Calculated properties

## Ba3LaBi2 (#71)
PBEsol results
volume: 40.4 Å³/atom

## BaLaInO4 (I4mm)
PBE results
volume: 16.4 Å³/atom

## L12 ScAl3, pressurized to 4 GPa
r2SCAN results
volume: 16.4 Å³/atom

## Cu2PbSnSe5 (P3m1)
LDA results
volume: 20.7 Å³/atom

## Pb2ZrSnO6 (#160)
MACE-MPA-0 (machine-learned potential) results
volume: 14.8 Å³/atom

## Ta3Nb2P5 (#8)
PBEsol results
volume: 15.5 Å³/atom

## Zr2Se3S (#8)
SevenNet-l3i5+D3(BJ) (machine-learned potential) results
volume: 24.1 Å³/atom

## LaThW2B8 (Amm2), +1.5% biaxial strain in the (001) plane
r2SCAN results
volume: 11.7 Å³/atom